DFT results

bare Ru(0001) surface relative to amorphous Ta2O5 with 4.7 OH nm⁻², initial uptake of bis(acetylacetonato)dicarbonylruthenium with no inhibitor, precursor at 10 Pa | transition-state theory on optB88-vdW//r2SCAN+rVV10 (no better than guessing on published processes) (remark: r2SCAN+rVV10 missed its lab check on sticking probabilities; first steps on ideal surfaces, not a film's selectivity; one patch of a glass that a learned potential made; the limits are for a further step that takes 1 s or no time; the slab has a lower form; this approach missed its lab check on selectivity; uptake on Ru(0001) may be too high; uptake on Ta2O5 may be too low) | lower limit of log10 of the uptake rate on Ru(0001) over that on Ta2O5 (250 °C) 0.0 | upper limit of log10 of the uptake rate on Ru(0001) over that on Ta2O5 (250 °C) 3.8
an interstitial O2 molecule in amorphous In-Ga-Zn oxide (In:Ga:Zn = 5:1:3), at a site beside a void where it rests at charge -1 as a superoxide ion, with O bonded to In at 2.46 Å, and O bonded to Zn at 2.09 Å, Zn at 2.16 Å | HSE06 (remark: a learned potential made the glass; not checked against measurements, and a related check on crystals missed; one site in one model) | transition level below conduction band (-1/-2) 0.20 eV